Simulation summary

formula  space group  case  theory  remark  result
CsMgAgS2  No. 67  -  AM05  -  calculated smallest direct gap 2.499 eV
LiIn2SbTe2  No. 119  -0.75% (110) biaxial strain  DFT-HSE06  -  strain normal to the (110) plane 0.776 %
CuAl7  No. 225  -  vdW-DF3-opt1  -  volume 15 Å³/atom
MnPtNi4  Cmmm  -  SevenNet-l3i5 (machine-learned potential)  without LO-TO splitting  highest zone-center phonon frequency 243 cm-1
YVO4  No. 141  +0.5% [001] uniaxial strain  DFT-PBEsol  -  energy relative to the unstrained cell 0.233 meV/atom; uniaxial stress, positive in tension 1.303 GPa
DyNi4Sn  No. 65  -  PET-OMat-S (machine-learned potential)  -  lowest optical phonon at the zone centre (negative if imaginary) 72.97 cm⁻¹
SrCuIn  C2/m  -  DFT-HSE06  -  formation energy -0.3 eV/atom
MgZr2O5  No. 63  -  DFT-PBEsol  -  bulk modulus 151 GPa
Zr2HfC3  No. 71  -  HISS  -  density of states within about 0.2 eV of the Fermi level 0.087 states/eV per atom
CdBiP  No. 5  -  PET-MAD-S 1.6 (machine-learned potential)  -  volume 28 Å³/atom
Ti2SiC  No. 123  -  WC  -  density of states within about 0.4 eV of the Fermi level 0.262 states/eV per atom; highest zone-centre vibration of the computed cell 545.7 cm⁻¹
V3Ag  No. 223  -  DFT-PBEsol  -  density of states within about 0.2 eV of the Fermi level 1.585 states/eV per atom; spin polarisation near the Fermi level 15.57 %; shear modulus (Hill average) 60.36 GPa; Young's modulus (Hill average) 163.6 GPa; elastic constant C11 321.1 GPa; elastic constant C12 121.1 GPa
CrCu5  No. 65  -  DFT (LDA)  not the ground state  calculated band gap 0.0 eV
Li2MgSiSe3S  No. 1  constrained to the Li2MgGeSe3S lattice  DFT-PBEsol  -  lowest optical phonon at the zone centre (negative if imaginary) 70.11 cm⁻¹; mean electronic relative permittivity 4.785; long-wavelength refractive index (mean over directions) 2.187
K2PbSTe  No. 11  shear strain of +3.6% between the [100] and [010] directions  TASK  -  calculated smallest direct gap 2.159 eV
Bi3SbS3Te3  No. 6  [010] axis strained by -2.4%, remaining dimensions unchanged  r2SCAN+D3(BJ)  -  mean distance to the nearest neighbour 2.886 Å; shortest distance from Sb to its first shell of neighbours 2.671 Å; longest distance from Sb to its first shell of neighbours 2.969 Å
Pt4TeS3  No. 6  -  rVV10  -  density of states within about 0.2 eV of the Fermi level 0.536 states/eV per atom; shear modulus (Hill average) 14.96 GPa; Young's modulus (Hill average) 40.21 GPa; Poisson's ratio (Hill average) 0.344
LaPt3Al2  No. 191  shear strain of +4.5% between the [0001] and [11-20] directions  HSE12s  -  calculated band gap 0.0 eV
Sn3O4  No. 14  [001] axis strained by +2%, remaining dimensions unchanged  r2SCAN+rVV10  -  energy relative to the unstrained cell 2.753 meV/atom; uniaxial stress, positive in tension 2.709 GPa
CdGa4Sb4Se  R3m  -  DFT-r2SCAN  -  lattice constant a 4.335 Å; lattice constant c 53.20 Å; density 5.508 g/cm³; mean distance to the nearest neighbour 2.616 Å
CaZn2Al2Se6  P1  -  PET-OMAD-S (machine-learned potential)  -  lowest optical phonon at the zone centre (negative if imaginary) 49.24 cm⁻¹
AgAlSiTe2Se2  No. 5  -  DFT-r2SCAN  -  density 4.872 g/cm³; mean distance to the nearest neighbour 2.444 Å; lattice constant a 8.451 Å; lattice constant b 10.74 Å; lattice constant c 5.928 Å; β of the conventional cell 133.1 °
CdZn3S4  No. 38  -  r2SCAN+D3(BJ)  -  mean electronic relative permittivity 5.473; long-wavelength refractive index (mean over directions) 2.339
Ga4Al4P3As5  No. 8  constrained to the In4Al4P3As5 lattice  DFT-r2SCAN  -  lowest optical phonon at the zone centre (negative if imaginary) 63.71 cm⁻¹
NaCd2InBr6  No. 146  -  DFT-HSE06  -  volume 31 Å³/atom
ScAgSSe  Cm  -3% biaxial strain in the (010) plane, other dimensions held  optPBE-vdW  -  energy relative to the unstrained cell 18.58 meV/atom; mean in-plane stress, positive in tension -4.878 GPa
Sn4PbSi3  No. 160  constrained to the Sn4GeSi3 lattice  DFT-PBEsol  -  calculated band gap 0.0 eV
Na2GeBr4  No. 65  -  MS1  -  mean electron effective mass 0.63 m_e
BaSrZn  F-43m  -  PET-MAD-S 1.6 (machine-learned potential)  without LO-TO splitting  highest zone-center phonon frequency 94 cm-1
MgLu3O  No. 221  +2% (111) biaxial strain  PET-OMAD-S (machine-learned potential)  -  energy relative to the unstrained cell 7.828 meV/atom; mean in-plane stress, positive in tension 3.025 GPa
WNbRuCu  No. 10  -  optB88-vdW  -  density of states within about 0.2 eV of the Fermi level 0.698 states/eV per atom; mean Fermi velocity 4.583 10⁵ m/s
ScRh2PtB  No. 123  -  DFT-HSE06  doubtful: it includes the strain energy of another functional's geometry  formation energy -1.0 eV/atom